TaSe2 (P-6m2): calculated and measured properties

Density
- calculated, r²SCAN+D4: 8.28 g/cm³
- calculated, r²SCAN+rVV10: 8.42 g/cm³
- calculated, r²SCAN+D3(BJ): 8.501 g/cm³
- calculated, optB86b-vdW: 8.57 g/cm³
- calculated, rev-vdW-DF2: 8.58 g/cm³
- calculated, vdW-DF3-opt2: 8.66 g/cm³
- expt.: 8.665 g/cm³ (4Ha)

Lattice constant c
- calculated, r²SCAN+D3(BJ): 25.68 Å
- expt.: 25.55 Å (4H(a))

Lattice constant a
- calculated, r²SCAN+D3(BJ): 3.449 Å
- expt.: 3.436 Å (4Ha)
- expt.: 3.43 Å (4Ha)